First-principles data

- CuPtZn2 [Fm-3m]: r²SCAN+rVV10 ρ 12.16 g/cc, energy above the convex hull of competing phases 19 meV per atom, E_coh 3.78 eV per atom, density of states at the Fermi energy 0.28 per eV per atom
- Ga2InTi6 [C2/m]: r2SCAN meta-GGA ρ 5.87 g/cc, energy above the convex hull of competing phases 22 meV per atom, E_coh 4.38 eV per atom, density of states at the Fermi energy 0.62 per eV per atom
- Ni4P4Y [P4/mmm]: r2SCAN meta-GGA ρ 5.62 g/cc, energy above the convex hull of competing phases 70 meV per atom, E_coh 4.77 eV per atom, density of states at the Fermi energy 0.56 per eV per atom
- CuKRbSe4V [C2]: r²SCAN+rVV10 ρ 4.15 g/cc, energy above the convex hull of competing phases 9 meV per atom, E_coh 3.75 eV per atom
- Mn2Os3Si [Cmcm]: r2SCAN meta-GGA ρ 14.98 g/cc, energy above the convex hull of competing phases 6 meV per atom, E_coh 6.12 eV per atom, density of states at the Fermi energy 0.33 per eV per atom
- CoInY2 [P4/mmm]: r2SCAN meta-GGA ρ 6.31 g/cc, energy above the convex hull of competing phases 45 meV per atom, E_coh 4.22 eV per atom, density of states at the Fermi energy 0.44 per eV per atom
- As18CsSc21Te6 [P-31m]: r²SCAN+rVV10 ρ 4.74 g/cc, energy above the convex hull of competing phases 35 meV per atom, E_coh 4.99 eV per atom, density of states at the Fermi energy 0.17 per eV per atom
- MnTi6SnO16 [Cmm2]: r²SCAN+U ρ 4.72 g/cc, energy above the convex hull of competing phases 27 meV per atom
- Ba4HfIn2LaO10 [P4/mmm], spin-unpolarized: r2SCAN meta-GGA ρ 6.92 g/cc, E_coh 5.74 eV per atom
- AgAl5Se6Te2 [P2]: r²SCAN+rVV10 ρ 4.43 g/cc, energy above the convex hull of competing phases 46 meV per atom, E_coh 3.86 eV per atom
- AlBaLa5N2Sn [P4/mmm]: r2SCAN meta-GGA ρ 6.04 g/cc, energy above the convex hull of competing phases 77 meV per atom, E_coh 4.73 eV per atom, density of states at the Fermi energy 0.45 per eV per atom
- Gd7TiTa8O32 [C2]: r2SCAN meta-GGA ρ 8.57 g/cc, energy above the convex hull of competing phases 19 meV per atom, E_coh 7.35 eV per atom
- Sr4Zn3Al2Si18 [P23], no spin: r2SCAN meta-GGA ρ 3.25 g/cc, E_coh 4.00 eV per atom
- C3CrTi2 [P6_3/mmc]: r2SCAN meta-GGA ρ 5.40 g/cc, energy above the convex hull of competing phases 26 meV per atom, E_coh 6.58 eV per atom, density of states at the Fermi energy 0.06 per eV per atom
- TiMoCo2Si2 [Pmn21]: r²SCAN+rVV10 ρ 7.08 g/cc, energy above the convex hull of competing phases -19 meV per atom, E_coh 5.72 eV per atom, density of states at the Fermi energy 0.37 per eV per atom
- Hf3OsSi3 [Cmcm]: r2SCAN meta-GGA ρ 11.66 g/cc, energy above the convex hull of competing phases 28 meV per atom, E_coh 6.74 eV per atom, density of states at the Fermi energy 0.48 per eV per atom
- Ta27C26O [Fm-3m], no spin: r2SCAN meta-GGA ρ 14.41 g/cc, E_coh 8.43 eV per atom, density of states at the Fermi energy 0.262 per eV per atom
- CeMn7Pt24 [Pm-3m]: r2SCAN meta-GGA ρ 17.62 g/cc, energy above the convex hull of competing phases 23 meV per atom, E_coh 5.65 eV per atom, density of states at the Fermi energy 0.77 per eV per atom
- Ag2FeO4 [Fd-3m]: r2SCAN meta-GGA ρ 6.34 g/cc, energy above the convex hull of competing phases 88 meV per atom, E_coh 3.74 eV per atom
- B6ErHo2 [P6/mmm]: r²SCAN+rVV10 ρ 8.83 g/cc, density of states at the Fermi energy 0.277 per eV per atom
- hexagonal zirconium ruthenium phosphide: r2SCAN meta-GGA ρ 8.12 g/cc, energy above the convex hull of competing phases 17 meV per atom, E_coh 6.33 eV per atom, density of states at the Fermi energy 0.76 per eV per atom
- CuVWO6 [R3]: r²SCAN+U ρ 6.48 g/cc, energy above the convex hull of competing phases 87 meV per atom
- LiYMg6 [P-43m]: r2SCAN meta-GGA ρ 2.10 g/cc, energy above the convex hull of competing phases 69 meV per atom, E_coh 2.00 eV per atom, density of states at the Fermi energy 0.50 per eV per atom
- Ag13Te [P3]: r²SCAN+rVV10 ρ 9.74 g/cc, energy above the convex hull of competing phases 23 meV per atom, E_coh 3.12 eV per atom, density of states at the Fermi energy 0.22 per eV per atom
- CdMg3Se3Te [Cm]: r²SCAN+rVV10 ρ 4.05 g/cc, energy above the convex hull of competing phases 66 meV per atom, E_coh 3.33 eV per atom
- MgGe2TeSe2 [P-3m1]: r²SCAN+rVV10 ρ 5.45 g/cc, energy above the convex hull of competing phases 108 meV per atom, E_coh 3.47 eV per atom
- CuErO2 [R-3m]: r2SCAN meta-GGA ρ 7.38 g/cc, energy above the convex hull of competing phases 26 meV per atom
- AlCr11Fe2 [P4/mmm]: r2SCAN meta-GGA ρ 6.59 g/cc, energy above the convex hull of competing phases 94 meV per atom, E_coh 3.62 eV per atom, density of states at the Fermi energy 0.39 per eV per atom
- B3O6Sb [P2_13]: r2SCAN meta-GGA ρ 1.04 g/cc, energy above the convex hull of competing phases 61 meV per atom, E_coh 6.04 eV per atom
- O13Sb2Sn3Zn2 [P-1]: r2SCAN meta-GGA ρ 6.65 g/cc, energy above the convex hull of competing phases 36 meV per atom, E_coh 4.43 eV per atom
- CoPdSi [F-43m]: DFT (PBEsol) ρ 8.00 g/cc, energy above the convex hull of competing phases 216 meV per atom, density of states at the Fermi energy 0.58 per eV per atom
- Mg2TeS [I-42d]: r2SCAN meta-GGA ρ 3.12 g/cc, energy above the convex hull of competing phases 45 meV per atom, E_coh 3.49 eV per atom